Simulation summary

| Compound | Space group | System | Functional | Ionization potential [eV] | experiment |
|---|---|---|---|---|---|
| Ga1 In4 N5(010) | Cmc2$_{1}$, No. 36 | - | r²SCAN | 5.32 | - |
| Be1 O7 Si2 Sr2(101) | P4$_{2}$/mnm, No. 136 | - | r²SCAN | 6.37 | - |
| Cs1 K2 Lu1 Nb2 O8(0001) | P$\bar{3}$, No. 147 | - | r²SCAN | 6.19 | - |
| low quartz (SiO$_{2}$) | - | (01$\bar{1}$1) slab | r²SCAN | 8.31 | SiO2 (amorphous): ionisation energy 9.4 eV |
| F1 N8 Ta5(001) | C2/m, No. 12 | - | r²SCAN | 7.64 | - |
| Be1 Ga2 P4 Sn1(102) | I$\bar{4}$2m, No. 121 | - | r²SCAN | 5.52 | - |
| CsK2YNb2O8 | P-3m1 | (0001) surface | r²SCAN | 6.26 | - |
| Lu1 Nb2 O8 Rb3(0001) | P$\bar{3}$m1, No. 164 | - | r²SCAN | 6.39 | - |
| Cd2 Hg1 S4 Zn1(010) | Pmn2$_{1}$, No. 31 | - | r²SCAN | 6.20 | - |
| In1 Mg2 N1 S4 Zn2(010) | Pca2$_{1}$, No. 29 | - | r²SCAN | 6.66 | - |
| Be1 O4 Si1 Sr1(112) | P4$_{1}$22, No. 91 | - | r²SCAN | 6.40 | - |